DFT results

[r2SCAN] AcRu2B2 [No. 70], element: B: principal EFG component V_zz at B = -1.03 10²¹ V/m², EFG asymmetry parameter η at B = 0.82, ¹¹B quadrupole coupling constant C_Q = 1.01 MHz, ν_NQR(¹¹B) = 0.56 MHz